Simulation summary

MnAl<sub>5</sub> in P-62m, #189, biaxially strained by +1% in the (0001) plane by PET-OMat-S (machine-learned potential) → V/N 15 A^3/atom